Calculated properties

Task: estimate the RPBE on r²SCAN geometries result for one impact of a neutral 15 eV Ar atom on bare Si₀.₅Ge₀.₅(100)-p(2×2) with asymmetric dimers (normal incidence, impact line 0.80 Å from a top Ge atom and 1.81 Å from another Ge atom 1.5 Å below the top, slab at 0 K, at peak force on the projectile) (remark: not checked against measurements; one trajectory, not a mean).
Answer: potential energy (relative to the slab at rest and the projectile far away) 7.73 eV

Task: estimate the HSE06 ΔSCF on r²SCAN+rVV10 geometries result for an N atom (in C5H12CuNO; bonded to 3 C and Cu) of the adsorbed product of the step O-H* + Cu(dmap)2 → O-Cu(dmap)* + Hdmap (dmap = 1-dimethylamino-2-propoxo) on α-cristobalite SiO₂(101) with 4.9 Q³ silanols/nm² (surface coverage 0.61 nm⁻²) (remark: its lab check passed, but had no case like this; the product may have lower forms).
Answer: core-level N 1s binding energy (from the vacuum level of the adsorbate-free surface, calibrated to one measured line) 406.39 eV

Q: What does HISS give for C on Si's site next to F on C's site in 4H-SiC (space group P63mc) (on the hexagonal site of Si and the quasi-cubic site of C, net spin 0 μB at charge +3 and 1 μB at charge +2, in a metastable form at charge +3) (remark: this method missed its lab check)?
A: The transition level above valence band (+3/+2) is 1.06 eV and the transition level below conduction band (+3/+2) is 2.62 eV.

Task: estimate the RPBE//rev-vdW-DF2 result for bond scission in adsorbed HfNCl₃ yielding HfCl₃* + N* on the Hf/N termination of HfN(100) (remark: this method puts whole depositions too far uphill).
Answer: reaction energy (each species adsorbed separately) 2.83 eV

Task: estimate the BEEF-vdW on rescaled rev-vdW-DF2 geometries result for Cu in place of one N atom in the top plane of the N-terminated ε-TaN(10-11) surface (Cu relaxes off the site) (remark: the same calculation in rev-vdW-DF2 missed its lab check on pure metals; metastable, as the impurity lies lower away from the site).
Answer: substitution energy (Cu taken from solid Cu, N returned to gaseous NH3 minus 3/2 H2) 2.20 eV and segregation energy (from the like site 4.8 Å deep, negative if this site is favored) -4.30 eV

Task: estimate the optB86b-vdW on r²SCAN geometries result for vacancy-mediated indium diffusion in OsAl (space group Pm-3m) (substitutional on the Al site, paired with V_Al) (remark: the same calculation in r2SCAN missed its lab check; an upper bound).
Answer: activation energy of diffusion at a fixed vacancy concentration 3.33 eV

Task: estimate the PBEsol result for the band of the skeletal bend at Si bonded to Cl, two O and Si (mixed with the symmetric Si-Cl stretch of Cl bonded to Si; one mode per cell) at the reacting site after the step O-Si(SiCl3)Cl2* + H2O → O-Si(SiCl3)Cl(OH)* + HCl (earlier: Si2Cl6 binds at O-H and loses Cl as HCl; SiCl3 = trichlorosilyl) on amorphous InGaZnO₄ with 6.9 OH/nm² (computational cell 1.2 nm² in area) (remark: such values missed their lab check in r2SCAN+rVV10; one small patch, and a learned potential made the glass; another conformer than in r2SCAN+rVV10; the product may have lower forms).
Answer: harmonic wavenumber 418 cm-1

Task: estimate the LAK on r²SCAN geometries result for a Zn atom (neighbours O at 1.99, 2.02 and 2.06 Å; H at 1.61 Å; nearest metal Zn at 2.69 Å; 1.61 Å from the defect) at an O vacancy holding one H (charge -1; as H on metal; the missing O was bonded to 2 In and 2 Zn; nearest metals In at 1.4 Å, In at 2.3 Å, Zn at 2.4 Å, Zn at 3.1 Å and Zn at 3.1 Å) in amorphous indium gallium zinc oxide with an atomic ratio of In:Ga:Zn = 2:1:3 (remark: such values missed their lab check; a learned potential made the glass; it may ionize in a larger cell; metals trap two of the electrons, and in HSE06 such forms are almost never as stable as charge +1).
Answer: quadrupole coupling C_Q of ⁶⁷Zn -20.5 MHz and field-gradient asymmetry η 0.74